Computed values

transition-state theory on rev-vdW-DF2//r2SCAN+rVV10 gives RuO4 adsorbed on a full inhibitor layer of butylamine (bound by BuNH2 → C4H11N*; 1.7 per nm²) on amorphous Si3N4 with 4.3 NH2 and 4.3 NH per 100 Å² of surface (surface cell area 1.16 nm²) (remark: not checked against measurements; one patch of a glass that a learned potential made; the adsorbed precursor is ionized, so this holds only at about one per cell; the slab has a lower form; with estimated vibrations) a molecular desorption activation energy from the local Arrhenius slope at 250 °C of 0.99 eV, a lg(k_des/s⁻¹), molecular desorption, T = 150 °C of 3.6, a lg(k_des/s⁻¹), molecular desorption, T = 250 °C of 5.9 and a lg(k_des/s⁻¹), molecular desorption, T = 350 °C of 7.4. transition-state theory on HSE06-D3(BJ)//r2SCAN+rVV10 predicts that RuO4 adsorbed on (101) surface of α-cristobalite SiO2 at a coverage of 4.9 NH2 nm⁻² (surface cell area 1.63 nm²) (remark: not checked against measurements; the slab has a lower form; the surface is metastable, as it has a lower form) has a molecular desorption activation energy from the local Arrhenius slope at 250 °C of 0.36 eV, a lg(k_des/s⁻¹), molecular desorption, T = 150 °C of 11.4, a lg(k_des/s⁻¹), molecular desorption, T = 250 °C of 12.3 and a lg(k_des/s⁻¹), molecular desorption, T = 350 °C of 12.8. transition-state theory on optB88-vdW//r2SCAN+rVV10 predicts that MoCl5 adsorbed on a full inhibitor layer of 3-hexyne (bound by hexyne → C6H9* + ½ H2; 3.4 per nm²), less one molecule per cell, on clean (110) facet of W (surface cell area 1.48 nm²) (remark: not checked against measurements; with estimated vibrations) has a molecular desorption activation energy from the local Arrhenius slope at 400 °C of 4.13 eV, a lg(k_des/s⁻¹), molecular desorption, T = 250 °C of -21.1, a lg(k_des/s⁻¹), molecular desorption, T = 400 °C of -12.2 and a lg(k_des/s⁻¹), molecular desorption, T = 550 °C of -6.6. transition-state theory on optB88-vdW//r2SCAN+rVV10 gives tricarbonyl(trimethylenemethane)ruthenium adsorbed on a full inhibitor layer of ethanol (bound by EtOH → C2H5O* + ½ H2; 6.7 per nm²), less one molecule per cell, on bare TiN(100) slab (surface cell area 1.78 nm²) (remark: not checked against measurements; with estimated vibrations) a molecular desorption activation energy from the local Arrhenius slope at 250 °C of 0.64 eV, a lg(k_des/s⁻¹), molecular desorption, T = 150 °C of 9.9, a lg(k_des/s⁻¹), molecular desorption, T = 250 °C of 11.4 and a lg(k_des/s⁻¹), molecular desorption, T = 350 °C of 12.4. transition-state theory on HSE06-D3(BJ)//r2SCAN+rVV10 predicts that Mo(C6H6)2 adsorbed on a full inhibitor layer of aniline (bound by aniline + OH* → C6H6N* + H2O; 4.5 per nm²), less one molecule per cell, on a-Al2O3 (7.2 OH/nm²) (surface cell area 1.11 nm²) (remark: not checked against measurements; a structure isn't fully relaxed; one patch of a glass that a learned potential made; the slab has a lower form; with estimated vibrations) has a molecular desorption activation energy from the local Arrhenius slope at 250 °C of 0.64 eV, a lg(k_des/s⁻¹), molecular desorption, T = 150 °C of 8.8, a lg(k_des/s⁻¹), molecular desorption, T = 250 °C of 10.3 and a lg(k_des/s⁻¹), molecular desorption, T = 350 °C of 11.3. transition-state theory on rev-vdW-DF2//r2SCAN+rVV10 gives bis(ethylcyclopentadienyl)ruthenium adsorbed on a full inhibitor layer of benzotriazole (bound by benzotriazole → C6H5N3*; 1.9 per nm²), less one molecule per cell, on clean (0001) facet of Ru (surface cell area 1.57 nm²) (remark: not checked against measurements; with estimated vibrations) a molecular desorption activation energy from the local Arrhenius slope at 250 °C of 1.31 eV, a lg(k_des/s⁻¹), molecular desorption, T = 150 °C of 2.8, a lg(k_des/s⁻¹), molecular desorption, T = 250 °C of 5.9 and a lg(k_des/s⁻¹), molecular desorption, T = 350 °C of 7.9.